WMo2S6, Cr dopant on a W site in a sheet, 1 in 4 by WC → conduction band minimum below the vacuum level 4.4 eV
HfGeSe(100) surface (P4/nmm, #129), 7.4 Å film by HSEsol+SOC → conduction band minimum below the vacuum level 4.5 eV
ZnGaAsS (R3m), (11-20) surface, 9.8 Å film by hybrid DFT (HSE06) → conduction band minimum below the vacuum level 3.5 eV
Ti2HgBr4 (C2/m), (010) surface, 5.2 Å film by MS0 → conduction band minimum below the vacuum level 3.5 eV
CuHgO2 (C2/m), (010) surface, 4.5 Å film by hybrid DFT (HSE06) → conduction band minimum below the vacuum level 4.6 eV
Ra2Sn(111) surface (Fm-3m, #225), 9.8 Å film by SCAN+rVV10 → conduction band minimum below the vacuum level 2.2 eV
ordered GaSe0.75S0.25 (Cm, #8), sheet, 2 layers by PBEsol+D3 (remark: doubtful) → conduction band minimum below the vacuum level 4.0 eV
Pb3TeO4I2(010) surface (Amm2, #38), 11.4 Å film by hybrid DFT (HSE06) → conduction band minimum below the vacuum level 4.0 eV
CdHg3ZnTe5 (Imm2), (100) surface, 9.1 Å film by hybrid DFT (HSE06) → conduction band minimum below the vacuum level 4.0 eV
Cu2ZnBr4 (I-42m), (101) surface, 5.0 Å film by DFT-LDA → conduction band minimum below the vacuum level 3.3 eV
CsNa5Bi2 (P3m1), (11-20) surface, 10.9 Å film by mTASK → conduction band minimum below the vacuum level 1.1 eV
vacancy-ordered double perovskite rubidium hexachlorozirconate(111) surface, 11.7 Å film by BEEF-vdW → conduction band minimum below the vacuum level 3.5 eV